At the BLYP level, CaBe2Ge2-type SrPt2As2 shows a density of states within about 0.2 eV of the Fermi level of 0.563 states/eV per atom. At the vdW-DF-cx level, W4Pt3 (I4mm, #107) shows a density of states within about 0.2 eV of the Fermi level of 0.625 states/eV per atom. At the GGA-PBEsol level, Cu3Te2 (P4mm, #99) shows a density of states within about 0.2 eV of the Fermi level of 0.383 states/eV per atom. At the PBE+D3(BJ) level, WTaS3Se (P3m1, #156) shows a density of states within about 0.2 eV of the Fermi level of 0.427 states/eV per atom. At the GGA-PBEsol level, CaTiCd4Sb4 (P2/m) shows a density of states within about 0.2 eV of the Fermi level of 0.429 states/eV per atom, a spin polarisation near the Fermi level of 73.55 % and a largest spin moment on one atom of 1.266 μB. At the SCAN level, Pt3NiSi4 (Pm, #6) shows a density of states within about 0.2 eV of the Fermi level of 0.253 states/eV per atom. At the MS2 level, NbN (P63/mmc, #194) (lattice parameters set to ZrN values) shows a density of states within about 0.2 eV of the Fermi level of 0.281 states/eV per atom. According to r²SCAN+rVV10, CuO (Cmce) (+2.4% biaxial strain in the (001) plane, other dimensions held) has a density of states within about 0.2 eV of the Fermi level of 0.664 states/eV per atom. At the r2SCAN meta-GGA level, 211 MAX phase V2AlC (under biaxial strain of -2% in the (0001) plane) shows a density of states within about 0.2 eV of the Fermi level of 0.496 states/eV per atom, an energy relative to the unstrained cell of 11.64 meV/atom and a mean in-plane stress, positive in tension of -8.338 GPa. At the r2SCAN meta-GGA level, C15 ScIr2 (Fd-3m) shows a density of states within about 0.2 eV of the Fermi level of 0.627 states/eV per atom. According to vdW-DF2, Nb2RuAg (P4/mmm, #123) has a density of states within about 0.2 eV of the Fermi level of 1.082 states/eV per atom and a mean Fermi velocity of 3.423 10⁵ m/s. According to GGA-PBEsol, ordered NiGe0.5Si0.5 (P21/m, #11) (under biaxial strain of +2% in the (001) plane) has a density of states within about 0.2 eV of the Fermi level of 0.264 states/eV per atom and a mean in-plane stress, positive in tension of 5.021 GPa. According to GGA-PBEsol, Hg2Zn2Sb2BrCl (P3m1) has a density of states within about 0.2 eV of the Fermi level of 0.188 states/eV per atom. At the rSCAN level, Hf2Zr3In (P-6m2, #187) shows a density of states within about 0.2 eV of the Fermi level of 0.748 states/eV per atom. At the r2SCAN meta-GGA level, SrSn3 (Pm-3m, #221) (remark: doubtful) shows a density of states within about 0.2 eV of the Fermi level of 0.336 states/eV per atom and a mean Fermi velocity of 5.474 10⁵ m/s. At the GGA-PBEsol level, TaGeSi (P3212) (+2% biaxial strain in the (11-20) plane) shows a density of states within about 0.2 eV of the Fermi level of 0.404 states/eV per atom, an energy relative to the unstrained cell of 15.49 meV/atom and a mean in-plane stress, positive in tension of 8.002 GPa. According to GGA-PBEsol, MnCoPd3Ni3 (P-4m2, #115) (uniaxially strained by -1% along [001]) has a density of states within about 0.2 eV of the Fermi level of 1.097 states/eV per atom, a spin polarisation near the Fermi level of -68.78 %, a largest spin moment on one atom of 3.680 μB, an energy relative to the unstrained cell of 0.572 meV/atom and a uniaxial stress, positive in tension of -1.525 GPa. According to PBEsol+U, WTiO4 (I-4m2, #119) (under biaxial strain of -1% in the (001) plane) has a density of states within about 0.2 eV of the Fermi level of 0.294 states/eV per atom, an energy relative to the unstrained cell of 5.493 meV/atom and a mean in-plane stress, positive in tension of -7.772 GPa. At the GGA-PBEsol level, VTi2ZrN4 (P2/m, #10) shows a density of states within about 0.2 eV of the Fermi level of 0.449 states/eV per atom, a spin polarisation near the Fermi level of 1.43 % and a largest spin moment on one atom of 0.713 μB. According to SCAN, W2Si3C5 (R3m) (+2% uniaxial strain along [0001]) has a density of states within about 0.2 eV of the Fermi level of 0.265 states/eV per atom. At the GGA-PBE level, InNaO (P4/mmm, #123) (under biaxial strain of +0.75% in the (110) plane) shows a density of states within about 0.2 eV of the Fermi level of 0.220 states/eV per atom, an energy relative to the unstrained cell of 0.788 meV/atom and a mean in-plane stress, positive in tension of 1.027 GPa. At the GGA-PBEsol level, Mn3IrN (Pm-3m) (+1% biaxial strain in the (001) plane, other dimensions held) (remark: doubtful) shows a density of states within about 0.2 eV of the Fermi level of 1.299 states/eV per atom, an energy relative to the unstrained cell of 4.866 meV/atom and a mean in-plane stress, positive in tension of 7.820 GPa. At the optB88-vdW level, δ2-MoN shows a density of states within about 0.2 eV of the Fermi level of 0.475 states/eV per atom and a mean Fermi velocity of 6.971 10⁵ m/s. At the PBE+D3(BJ) level, Se (C2/m, #12) (remark: doubtful) shows a density of states within about 0.2 eV of the Fermi level of 0.173 states/eV per atom. At the DFT-LDA level, Pd3AgCu2Sn2 (Pm, #6) shows a density of states within about 0.2 eV of the Fermi level of 0.388 states/eV per atom. At the rVV10 level, HfTi3CN3 (Amm2, #38) shows a density of states within about 0.2 eV of the Fermi level of 0.345 states/eV per atom. At the r2SCAN meta-GGA level, TaW2Mo3 (Pm, #6) (uniaxially strained by +1.5% along [100]) shows a density of states within about 0.2 eV of the Fermi level of 0.407 states/eV per atom. According to GGA-PBEsol, TaV2W3 (Cmmm, #65) (remark: doubtful: the k-mesh, or the interpolation on it, may be too coarse) has a density of states within about 0.2 eV of the Fermi level of 0.817 states/eV per atom. At the RPBE level, CuCo3 (Cmmm, #65) (lattice parameters set to IrCo3 values) shows a density of states within about 0.2 eV of the Fermi level of 1.256 states/eV per atom, a mean Fermi velocity of 2.410 10⁵ m/s, a spin polarisation near the Fermi level of -75.84 % and a largest spin moment on one atom of 1.780 μB. At the SCAN level, TaNb3Si3Ge (Pm, #6) (uniaxially strained by +2.4% along [001]) shows a density of states within about 0.2 eV of the Fermi level of 0.411 states/eV per atom. At the GGA-PBEsol level, WVN2 (Pmm2) shows a density of states within about 0.2 eV of the Fermi level of 0.459 states/eV per atom and a mean Fermi velocity of 3.979 10⁵ m/s. According to GGA-PBEsol, GdZnTl (P63/mmc, #194) (+1.6% biaxial (0001) strain at constant perpendicular cell length) (remark: doubtful) has a density of states within about 0.2 eV of the Fermi level of 0.625 states/eV per atom, a spin polarisation near the Fermi level of -34.42 % and an energy relative to the unstrained cell of 5.935 meV/atom.